Calculated properties

Within PET-OMat-S (machine-learned potential), Sc3HfC2Sb2 (P3m1) is found to have a bulk modulus K of 107 GPa.
Within HISS+SOC, the (100) surface of RaAgSF (P4/nmm) (4.3 Å film) is found to have a computed minimum direct band gap of 2.294 eV.
Within r2SCAN+rVV10, Ir3 Ru3 W2 (P-6m2, no. 187) is found to have a DOS near EF (about ±0.4 eV) of 0.522 states/eV per atom.
Within vdW-DF-cx, Co2 Ni1 Pd2 Si10 (Immm, no. 71) (remark: doubtful: it includes the strain energy of another functional's geometry) is found to have an energy of mixing ΔE_mix (reference states: Co₂Ni₃Si₁₀ and Co₂Pd₃Si₁₀, both in space group Immm) of 5.591 meV/atom.
Within PBEsol+DMFT, the Zn(Co) defect in Co1 Pt3 (I4/mmm, no. 139) (1 in 8) is found to have a largest paramagnetic-state d-shell local moment at long times of 1.609 Bohr magnetons and a maximum short-time (τ = 0) d-shell moment of 1.889 Bohr magnetons.
ScInGaAlO6 (R3) was studied in r²SCAN, where its direction-averaged hole mass mh (harmonic mean) equals 1.079 m₀, its G_VRH equals 89.08 GPa, its polycrystalline Young's modulus (Hill) equals 222.8 GPa, its highest Γ-point phonon frequency of the simulation cell equals 706.5 cm^-1, its energy of mixing ΔE_mix (reference states: In₂GaAlO₆ and Sc₂GaAlO₆, both in space group R-3) equals 5.753 meV/atom and its Poisson's ratio (Voigt–Reuss–Hill average) equals 0.251.
Within GGA-PBEsol, the (110) facet of Ir1 Ni4 Sc5 (P4/mmm, no. 123) (4.4 Å film) is found to have a work function Φ of 3.4 eV.
O6 Pb2 Sn1 Ti1 (R3, no. 146) was studied in LDA, where its computed widest band gap in the vicinity of the Fermi level equals 2.342 eV and its computed energy separation between the highest filled and lowest empty states equals 2.342 eV.
Fe6 Nb6 O23 S1 (P1, no. 1) was studied in r²SCAN (remark: not the ground state), where its largest local magnetic moment (spin contribution) equals 4.123 Bohr magnetons.
Within SOGGA, the (11-20) facet of Co1 Cu1 Sn4 (R-3m, no. 166) (4.4 Å film) is found to have a work function Φ of 4.3 eV.
The (0001) facet of F6 Mg1 Mn2 (R-3, no. 148) (20.3 Å film) was studied in TM (remark: doubtful: the cell's symmetry or starting geometry may have kept it from a lower structure), where its CBM depth below vacuum equals 4.5 eV.
Within GGA-PBEsol, Ta substituting for Sn in IrSn (P-3m1) (1 in 18) is found to have a DOS near EF (about ±0.4 eV) of 0.425 states/eV per atom.